Calculated properties

According to HSE06 + one-dimensional multiphonon theory, a substitutional bromine impurity at the oxygen site (BrO) in monoclinic hafnium dioxide (on the O site with 3 Hf neighbours at a mean 2.08 Å, net spin 1 μB at charge 0 and 0 μB at charge -1) (remark: near or past the s-wave limit, so it only shows fast capture; such values missed their lab check badly, and real capture can be far faster) has a direct multiphonon capture cross-section at 300 K (electron capture at charge 0) of 1.1e-14 cm², a direct multiphonon capture cross-section at 150 K (electron capture at charge 0) of 1.2e-14 cm², a direct multiphonon capture cross-section at 450 K (electron capture at charge 0) of 1.1e-14 cm², a direct multiphonon capture coefficient at 300 K (electron capture at charge 0) of 1e-07 cm³/s and an activation energy of the capture cross-section near 300 K (electron capture at charge 0) of 0.00 eV.